| formula | symmetry | case | method | remark | substitutional energy [eV] |
|---|---|---|---|---|---|
| Ag2HgSnS2Se2 | C2, No. 5 | Br_S, 1/8 substitution | MS0 | doubtful: it includes the strain energy of another functional's geometry | 0.2 |
| FeCo5Ga6 | C2/m | Si substituting for Ga (next to 6 Co and 2 Fe), 1 in 12 | r2SCAN+SOC | - | -0.5 |
| rock-salt GaTe | - | Au_Ga, 1/16 substitution | AM05 | doubtful: it includes the strain energy of another functional's geometry | 0.2 |
| La8As4PSe3 | R-3m | Y substituting for La (next to 3 As and 3 Se), 1 in 16 | GGA-PBEsol | - | 0.2 |
| Hf2MoPtSi2 (hafnium molybdenum platinum silicide) | Pmc21, No. 26 | Ge_Si (site 1 of 2), 1/8 substitution | GGA-PBEsol | - | 0.5 |
| intermetallic PtPdCuSn | I-4m2, No. 119 | Ni_Pt, 1/8 substitution | MACE-MPA-0 (machine-learned potential) | - | 0.6 |
| Co2AlGe (cobalt aluminum germanide) | Fm-3m, No. 225 | Ga_Al, 1/8 substitution | GGA-PBEsol | - | 0.7 |
| TaP (tantalum phosphide) | I41md, No. 109 | Sc_Ta, 1/18 substitution | BLYP | doubtful: it includes the strain energy of another functional's geometry | -0.4 |
| Fr4TeO5 | I4, No. 79 | Ta_Te, 1/4 substitution | r2SCAN+D3(BJ)-ATM | doubtful: the cell's symmetry or starting geometry may have kept it from a lower structure | -5.2 |
| X1-La2SiO5 | - | Ti_La (8-fold site), 1/8 substitution | r²SCAN | - | 3.9 |
| 2H delafossite CuAlO2 | - | S_O, 1/16 substitution | WC | doubtful: it includes the strain energy of another functional's geometry | 4.7 |
| YInO3 | P63cm | Si substituting for O (site 3 of 4), 1 in 18 | r²SCAN | - | 8.9 |